[r2SCAN meta-GGA] orthorhombic SnSc₃Se₂ in Immm, #71: interband contribution to ε2 at 0.5 eV = 14, interband contribution to ε2 at 0.75 eV = 10, interband contribution to ε2 at 1 eV = 9.3, interband contribution to ε2 at 1.25 eV = 9.5, interband contribution to ε2 at 1.5 eV = 11, interband contribution to ε2 at 2 eV = 13
[r2SCAN meta-GGA] orthorhombic FeCrB₂ in Amm2, #38: interband contribution to ε2 at 3 eV = 15, interband contribution to ε2 at 5 eV = 10
[r2SCAN meta-GGA] hexagonal Sn₂In₃CuCa₃ in P6̄2m, #189: interband contribution to ε2 at 0.5 eV = 11, interband contribution to ε2 at 0.75 eV = 16, interband contribution to ε2 at 1 eV = 51, interband contribution to ε2 at 1.25 eV = 47, interband contribution to ε2 at 1.5 eV = 27, interband contribution to ε2 at 2 eV = 26
[r2SCAN meta-GGA] orthorhombic CoMn₃Ta₄ in Pmmm, #47: interband contribution to ε2 at 0.5 eV = 17, interband contribution to ε2 at 0.75 eV = 15, interband contribution to ε2 at 1 eV = 15, interband contribution to ε2 at 1.25 eV = 21, interband contribution to ε2 at 1.5 eV = 28, interband contribution to ε2 at 2 eV = 32
[r2SCAN meta-GGA] monoclinic Zn₃Pt₂Ti in C2/m, #12: interband contribution to ε2 at 3 eV = 21, interband contribution to ε2 at 5 eV = 8.8
[r2SCAN meta-GGA] orthorhombic Al₅Au₂Ca in Immm, #71: interband contribution to ε2 at 3 eV = 21, interband contribution to ε2 at 5 eV = 4.1
[r2SCAN meta-GGA] tetragonal Pt₇ScBa₂As₃ in I4̄m2, #119: interband contribution to ε2 at 3 eV = 12, interband contribution to ε2 at 5 eV = 6.9
[r2SCAN meta-GGA] rhombohedral Pt₃MgCa₂ in R3̄m, #166: interband contribution to ε2 at 3 eV = 9.0, interband contribution to ε2 at 5 eV = 4.9
[r2SCAN+rVV10] hexagonal Y₃P₂Te in P6₃/mmc, #194: interband contribution to ε2 at 0.5 eV = 0.00, interband contribution to ε2 at 0.75 eV = 0.59, interband contribution to ε2 at 1 eV = 8.1, interband contribution to ε2 at 1.25 eV = 21, interband contribution to ε2 at 1.5 eV = 8.8, interband contribution to ε2 at 2 eV = 4.9
[r2SCAN meta-GGA] hexagonal ordered Nb₂Sn₀.₅Si₀.₅C in P6̄m2, #187: interband contribution to ε2 at 3 eV = 17, interband contribution to ε2 at 5 eV = 13
[r2SCAN meta-GGA] monoclinic BiRh₂BaSb in P2₁/m, #11: interband contribution to ε2 at 0.5 eV = 63, interband contribution to ε2 at 0.75 eV = 48, interband contribution to ε2 at 1 eV = 29, interband contribution to ε2 at 1.25 eV = 27, interband contribution to ε2 at 1.5 eV = 17, interband contribution to ε2 at 2 eV = 12
[r2SCAN meta-GGA] tetragonal Ru₂FeW in P4/mmm, #123: interband contribution to ε2 at 3 eV = 32, interband contribution to ε2 at 5 eV = 11
[r2SCAN meta-GGA] Ba3Au2Ge2 in Immm: interband contribution to ε2 at 0.5 eV = 38, interband contribution to ε2 at 0.75 eV = 18, interband contribution to ε2 at 1 eV = 16, interband contribution to ε2 at 1.25 eV = 14, interband contribution to ε2 at 1.5 eV = 13, interband contribution to ε2 at 2 eV = 12
[r2SCAN meta-GGA] tetragonal ordered LaZn₂In₀.₅Ga₁.₅ in P4̄m2, #115: interband contribution to ε2 at 3 eV = 18, interband contribution to ε2 at 5 eV = 8.2
[r2SCAN meta-GGA] cubic RuLa₃Ca in Pm3̄m, #221: interband contribution to ε2 at 0.5 eV = 78, interband contribution to ε2 at 0.75 eV = 46, interband contribution to ε2 at 1 eV = 28, interband contribution to ε2 at 1.25 eV = 32, interband contribution to ε2 at 1.5 eV = 19, interband contribution to ε2 at 2 eV = 14
[r2SCAN meta-GGA] orthorhombic SnGa₃Mg₃ in Cmmm, #65: interband contribution to ε2 at 0.5 eV = 172, interband contribution to ε2 at 0.75 eV = 143, interband contribution to ε2 at 1 eV = 85, interband contribution to ε2 at 1.25 eV = 52, interband contribution to ε2 at 1.5 eV = 34, interband contribution to ε2 at 2 eV = 16
[r2SCAN meta-GGA] monoclinic Sc₆GeAs₃S₂ in C2/m, #12: interband contribution to ε2 at 0.5 eV = 12, interband contribution to ε2 at 0.75 eV = 7.4, interband contribution to ε2 at 1 eV = 9.3, interband contribution to ε2 at 1.25 eV = 9.6, interband contribution to ε2 at 1.5 eV = 10, interband contribution to ε2 at 2 eV = 10
[r2SCAN meta-GGA] rhombohedral Zn₁₇HfY in R3m, #160: interband contribution to ε2 at 0.5 eV = 68, interband contribution to ε2 at 0.75 eV = 61, interband contribution to ε2 at 1 eV = 45, interband contribution to ε2 at 1.25 eV = 32, interband contribution to ε2 at 1.5 eV = 29, interband contribution to ε2 at 2 eV = 30
[r2SCAN meta-GGA] tetragonal InCuPd₂ in P4/mmm, #123: interband contribution to ε2 at 0.5 eV = 89, interband contribution to ε2 at 0.75 eV = 84, interband contribution to ε2 at 1 eV = 40, interband contribution to ε2 at 1.25 eV = 25, interband contribution to ε2 at 1.5 eV = 18, interband contribution to ε2 at 2 eV = 16
[r2SCAN meta-GGA] orthorhombic NiMg₄Sr in Pmma, #51: interband contribution to ε2 at 0.5 eV = 92, interband contribution to ε2 at 0.75 eV = 52, interband contribution to ε2 at 1 eV = 29, interband contribution to ε2 at 1.25 eV = 17, interband contribution to ε2 at 1.5 eV = 16, interband contribution to ε2 at 2 eV = 18
[r2SCAN meta-GGA] BaSrAl4 in Imm2: interband contribution to ε2 at 3 eV = 18, interband contribution to ε2 at 5 eV = 3.5
[r2SCAN+rVV10] orthorhombic LaAsSe in Cmce, #64: interband contribution to ε2 at 3 eV = 7.9, interband contribution to ε2 at 5 eV = 11
[r2SCAN meta-GGA] orthorhombic ordered Ba₀.₅Sr₀.₅Sn₀.₅Ge₀.₅ in Amm2, #38: interband contribution to ε2 at 3 eV = 16, interband contribution to ε2 at 5 eV = 5.4
[r2SCAN meta-GGA] orthorhombic Sn₇Ru₂Y₃ in Cmmm, #65: interband contribution to ε2 at 0.5 eV = 61, interband contribution to ε2 at 0.75 eV = 44, interband contribution to ε2 at 1 eV = 30, interband contribution to ε2 at 1.25 eV = 19, interband contribution to ε2 at 1.5 eV = 22, interband contribution to ε2 at 2 eV = 18